With r2SCAN on r2SCAN+rVV10 geometries, we obtain for a C atom (bonded to H and 2 C; one of 3 alike) of intact adsorbed benzaldehyde on bare TiN(100) surface (coverage 0.86 per nm²) an atoms-in-molecules (AIM) charge on C in the ground state of -0.11 e, a Bader charge on C in the core-hole state, including the charge of the hole of -1.26 e, an extra electrons in the adsorbate's Bader volumes with the core hole relative to the ground state (overestimate of charge transfer) of 0.77 and an initial-state ΔBE(C 1s) range across like atoms (max − min) of 0.35 eV.
With r2SCAN on r2SCAN+rVV10 geometries, we obtain for a C atom (bonded to 2 H and 2 C; one of 2 alike) of intact adsorbed 3-hexyne on clean Mo(110) (coverage 0.89 per nm²) an atoms-in-molecules (AIM) charge on C in the ground state of 0.05 e, a Bader charge on C in the core-hole state, including the charge of the hole of -1.07 e and an extra electrons in the adsorbate's Bader volumes with the core hole relative to the ground state (overestimate of charge transfer) of 0.61.
Calculations on a C atom (bonded to 3 H and Al) of intact adsorbed AlMeCl2 on β-Si3N4(0001) with 6.0 NH2 and 6.0 NH per nm² (coverage 0.67 per nm²) with r2SCAN on r2SCAN+rVV10 geometries yield an atoms-in-molecules (AIM) charge on C in the ground state of -0.72 e, a Bader charge on C in the core-hole state, including the charge of the hole of -1.37 e and an extra electrons in the adsorbate's Bader volumes with the core hole relative to the ground state (overestimate of charge transfer) of 0.08.
Calculations on a C atom (bonded to H and 2 C, and to Rh of the surface; one of 4 alike) of intact adsorbed benzotriazole on clean Rh(111) (coverage 1.01 per nm²) with r2SCAN on r2SCAN+rVV10 geometries yield an atoms-in-molecules (AIM) charge on C in the ground state of -0.02 e, a Bader charge on C in the core-hole state, including the charge of the hole of -1.11 e, an extra electrons in the adsorbate's Bader volumes with the core hole relative to the ground state (overestimate of charge transfer) of 0.89 and an initial-state ΔBE(C 1s) range across like atoms (max − min) of 0.16 eV.
Calculations on a C atom (bonded to 3 H and N; one of 10 alike) of intact adsorbed Ta(NMe2)5 on clean Ir(111) (coverage 0.98 per nm²) with r2SCAN on r2SCAN+rVV10 geometries (remark: partly dissociated, with a bond stretched by over 18%; the hole is probably overscreened in this small cell; a charge-transfer final state, so the main line may lie higher) yield a Bader charge on C in the core-hole state, including the charge of the hole of -0.76 e and an extra electrons in the adsorbate's Bader volumes with the core hole relative to the ground state (overestimate of charge transfer) of 0.77.
Calculations on a C atom (bonded to O, and to 4 W of the surface) of intact adsorbed CO on clean W(110) (coverage 0.88 per nm²) with r2SCAN on r2SCAN+rVV10 geometries yield an atoms-in-molecules (AIM) charge on C in the ground state of 0.06 e, a Bader charge on C in the core-hole state, including the charge of the hole of -0.56 e and an extra electrons in the adsorbate's Bader volumes with the core hole relative to the ground state (overestimate of charge transfer) of 1.08.
With DFT-r2SCAN, we obtain for the P-vacancy pair (P(Si)–V(Si)) in 4H-CSi (4H polytype, charge -3, on the Si site with 4 C at 1.88 to 1.89 Å and the Si site with 4 C at 1.89 to 1.90 Å, atom: C with 3 Si at 1.77 Å, 2.1 Å from the defect) a QTAIM atomic charge of C in the ground state of -2.65 e and a C Bader charge variation ΔQ with respect to the perfect lattice of 0.08 e.
Calculations on a C atom (bonded to 3 H and C) of intact adsorbed acetic acid on O(2×2)/Ru(0001) surface with hcp-site O at 1/4 ML coverage (coverage 0.99 per nm²) with r2SCAN on r2SCAN+rVV10 geometries yield an atoms-in-molecules (AIM) charge on C in the ground state of 0.05 e.
With r2SCAN on r2SCAN+rVV10 geometries, we obtain for a C atom (in C4H12NOSi; bonded to 3 H and C; one of 2 alike) of the adsorbed product of the step O-SiH2(NEt2)* + N2O → O-SiH(NEt2)(OH)* + N2 (earlier: SiH2(NEt2)2 binds at O-H and loses NEt2 as HNEt2) on (101) face of alpha-cristobalite SiO2 carrying 4.9 hydroxyls per square nanometre as single silanols (coverage 0.61 per nm²) (remark: the product may have lower forms) an atoms-in-molecules (AIM) charge on C in the ground state of 0.02 e, a Bader charge on C in the core-hole state, including the charge of the hole of -1.09 e and an extra electrons in the adsorbate's Bader volumes with the core hole relative to the ground state (overestimate of charge transfer) of 0.06.
Calculations on a C atom (in C8H25N4Sn; bonded to 3 H and N; one of 8 alike) of reacted Sn(NMe2)4 (turned into C8H25N4Sn (with H from the slab, on Ga and O)) on a-InGaZnO4 functionalized with OH at 6.9 groups/nm² (coverage 0.86 per nm²) with r2SCAN on r2SCAN+rVV10 geometries (remark: one small patch, and a learned potential made the glass; the surface is metastable, as it has a lower form; other products may be lower) yield an atoms-in-molecules (AIM) charge on C in the ground state of 0.26 e, a Bader charge on C in the core-hole state, including the charge of the hole of -0.81 e, an extra electrons in the adsorbate's Bader volumes with the core hole relative to the ground state (overestimate of charge transfer) of 0.14 and an initial-state ΔBE(C 1s) range across like atoms (max − min) of 0.24 eV.
Calculations on a C atom (in C3H9HfO3; bonded to 3 H and O; one of 3 alike) of the adsorbed product of the step O-H* + Hf(OMe)4 → O-Hf(OMe)3* + MeOH on hydroxylated monoclinic HfO2 (-111) facet with 2.3 terminal OH and 2.3 μ-OH groups per nm² (coverage 0.76 per nm²) with r2SCAN on r2SCAN+rVV10 geometries (remark: the product may have lower forms) yield an atoms-in-molecules (AIM) charge on C in the ground state of 0.58 e, a Bader charge on C in the core-hole state, including the charge of the hole of -0.52 e, an extra electrons in the adsorbate's Bader volumes with the core hole relative to the ground state (overestimate of charge transfer) of 0.19 and an initial-state ΔBE(C 1s) range across like atoms (max − min) of 0.27 eV.
Calculations on a C atom (in C12H30HfN3; bonded to 3 H and C; one of 6 alike) of the adsorbed product of the step O-H* + Hf(NEt2)4 → O-Hf(NEt2)3* + HNEt2 on hydroxylated (0001) surface of α-Al2O3 with a bridging OH density of 15.3 nm⁻² (coverage 0.73 per nm²) with r2SCAN on r2SCAN+rVV10 geometries (remark: the product may have lower forms) yield an atoms-in-molecules (AIM) charge on C in the ground state of 0.07 e, a Bader charge on C in the core-hole state, including the charge of the hole of -1.08 e, an extra electrons in the adsorbate's Bader volumes with the core hole relative to the ground state (overestimate of charge transfer) of 0.12 and an initial-state ΔBE(C 1s) range across like atoms (max − min) of 0.22 eV.